Simulation summary

- monoclinic ZrO2, (Ga_Zr–v_O) defect complex, charge 0, spin 1/2, on the O site with 3 Zr at a mean 2.09 Å, about C1 symmetry, nucleus: Zr with 6 O at 2.04 to 2.28 Å, 3.48 Å from the atom with the most spin: PBEsol on HSE06 geometries (remark: hardly checked against measurements for such a metal; this charge is never the stable one; much of the isotropic part may be the PAW potential's error; the isotropic part is numerically unsure by about 3 MHz; the orbital term is left out, and may be large; the isotropic part lacks core polarization) ⁹¹Zr Fermi contact term A_iso -48.3 MHz
- ordered Hf0.5Zr0.5O2 (space group Pc, No. 7), (Si_Hf–v_O) defect complex, polar orthorhombic phase, Hf and Zr in alternate (001) planes, charge +1, spin 1/2, on the O site with 2 Hf and 2 Zr at a mean 2.19 Å, about C1 symmetry, nucleus: Zr with 6 O at 2.06 to 2.27 Å, 3.4 Å from the atom with the most spin: r2SCAN on HSE06 geometries (remark: hardly checked against measurements for such a metal; this charge is never the stable one; much of the isotropic part may be the PAW potential's error; the isotropic part is numerically unsure by about 3 MHz; the orbital term is left out, and may be large; the isotropic part lacks core polarization; in a test radical the isotropic part was over 25% off the all-electron value) ⁹¹Zr Fermi contact term A_iso -4.99 MHz